| Compound | Symmetry | Method | Shear modulus [GPa] | Young's modulus [GPa] | Poisson ratio | Density [g/cm³] | Hydrostatic bulk modulus [GPa] | Universal anisotropy index |
|---|---|---|---|---|---|---|---|---|
| ordered MnCo2Ge0.25Si0.75 | #166 | r2SCAN | 123 | 314 | 0.27 | 7.98 | 231 | 0.58 |